BiSi3 (Im-3m) was studied in WC (remark: doubtful), where its mean Fermi velocity equals 8.972 10⁵ m/s.
Within DFT-PBE, HfN (P63/mmc) (remark: doubtful) is found to have a mean Fermi velocity of 4.966 10⁵ m/s.
Within MS2, AuPd (P4/mmm) (at the lattice parameters of AuCu) (remark: doubtful) is found to have a mean Fermi velocity of 4.657 10⁵ m/s.
Within DFT-PBE, AgLi (Pm-3m) (on the lattice of AgMg) (remark: doubtful) is found to have a mean Fermi velocity of 9.034 10⁵ m/s.
Within DFT-PBEsol, L1₁-ordered CuPt (at the lattice parameters of NiPt) is found to have a mean Fermi velocity of 7.674 10⁵ m/s, a Drude plasma energy (mean over directions) of 7.165 eV, a Drude plasma energy (in the basal plane) of 8.021 eV, a Drude plasma energy (along c) of 5.034 eV, a resistivity times mean free path, ρλ (mean over directions) of 8.109 10⁻¹⁶ Ω m² and a resistivity times mean free path, ρλ (in the basal plane) of 6.626 10⁻¹⁶ Ω m².
Within DFT (r2SCAN), ordered TiSi0.5Ge0.5 (P-6m2) is found to have a mean Fermi velocity of 4.128 10⁵ m/s.
Within DFT-PBEsol, CrTiCN (R3m) (at the lattice parameters of VTiCN) is found to have a mean Fermi velocity of 2.409 10⁵ m/s, a spin polarisation near the Fermi level of 47.30 % and a largest spin moment on one atom of 1.562 μB.
Measurements on HoN (Fm-3m) find an ordered moment of 8.9 μB (rock salt, for Ho). HoN (Fm-3m) was studied in WC, where its mean Fermi velocity equals 0.877 10⁵ m/s and its largest spin moment on one atom equals 3.977 μB.
Au3In (P-3m1) was studied in DFT (LDA) (remark: doubtful), where its mean Fermi velocity equals 8.480 10⁵ m/s.
Mg3Bi (Pm-3m) was studied in DFT (r2SCAN) (remark: doubtful), where its mean Fermi velocity equals 10.32 10⁵ m/s, its shear modulus (Hill average) equals 9.88 GPa, its Young's modulus (Hill average) equals 27.55 GPa, its elastic constant C44 equals 11.25 GPa, its Poisson's ratio (Hill average) equals 0.395 and its longitudinal speed of sound in a polycrystal equals 3.403 km/s.
Within DFT-PBE, Cd2AgAl (F-43m) (remark: doubtful) is found to have a mean Fermi velocity of 12.44 10⁵ m/s.
Within WC, CoAgZn2 (P4/mmm) (+1% (001) biaxial strain) is found to have a mean Fermi velocity of 5.036 10⁵ m/s.
Within DFT-PBEsol, Sn (Pm-3m) is found to have a mean Fermi velocity of 13.44 10⁵ m/s.
SnBiBr (P3m1) was studied in optB88-vdW, where its mean Fermi velocity equals 3.597 10⁵ m/s.
AgInSn (Cm) (-2% biaxial strain in the (010) plane) was studied in DFT-PBE (remark: doubtful), where its mean Fermi velocity equals 10.31 10⁵ m/s and its energy relative to the unstrained cell equals 4.435 meV/atom.
Within DFT-PBE, B2 HfCo (Pm-3m) (remark: not the ground state) is found to have a mean Fermi velocity of 4.925 10⁵ m/s.
YPb3 (Pm-3m) was studied in WC (remark: doubtful), where its mean Fermi velocity equals 6.496 10⁵ m/s.
Within WC+SOC, rock-salt LaSb is found to have a mean Fermi velocity of 4.656 10⁵ m/s.
TaMoCN (P3m1) was studied in DFT (r2SCAN) (remark: doubtful), where its mean Fermi velocity equals 3.589 10⁵ m/s.
FeCoPtNi (Pmmm) (uniaxial strain ∥ [010]: -1%) was studied in DFT-PBEsol (remark: doubtful), where its mean Fermi velocity equals 3.393 10⁵ m/s.
Within DFT-PBEsol, omega-phase Ti (pressure: 8 GPa) is found to have a mean Fermi velocity of 2.524 10⁵ m/s.
GeSb (Fm-3m) (+3% biaxial strain in (001), no Poisson relaxation) was studied in DFT-PBE, where its mean Fermi velocity equals 13.45 10⁵ m/s, its energy relative to the unstrained cell equals 19.76 meV/atom and its mean in-plane stress, positive in tension equals 3.963 GPa.
Within DFT (LDA), VTiSi2 (Cmmm) (at the lattice parameters of HfTiSi2) (remark: doubtful) is found to have a mean Fermi velocity of 2.596 10⁵ m/s.
NiCdZn2 (P4/mmm) was studied in DFT (LDA) (remark: doubtful), where its mean Fermi velocity equals 6.907 10⁵ m/s.
B2 PdCu (Pm-3m) (pressure: 12 GPa) was studied in DFT-PBE, where its mean Fermi velocity equals 3.693 10⁵ m/s.
HfZrN2 (P-6m2) (+3.6% uniaxial strain along [0001], other dimensions held) was studied in DFT (r2SCAN) (remark: doubtful), where its mean Fermi velocity equals 5.548 10⁵ m/s.
Within DFT (r2SCAN), L12 PtAu3 is found to have a mean Fermi velocity of 7.104 10⁵ m/s.
Within DFT-PBEsol, MnPt2Co (P3m1) (remark: not the ground state) is found to have a mean Fermi velocity of 2.671 10⁵ m/s and a largest spin moment on one atom of 3.228 μB.
4H-Ag (+6.75% shear, axes [1-100] and [0001]) was studied in PW91 (remark: doubtful), where its mean Fermi velocity equals 12.99 10⁵ m/s.
Within DFT (r2SCAN), delta′-NbN (remark: doubtful) is found to have a mean Fermi velocity of 4.592 10⁵ m/s.
Within DFT-PBE, Ti2NTe (Pmm2) (at the lattice parameters of Hf2NTe) (remark: doubtful) is found to have a mean Fermi velocity of 1.983 10⁵ m/s.
Within DFT-PBE, SnP (P63/mmc) (initially wurtzite) is found to have a mean Fermi velocity of 6.293 10⁵ m/s.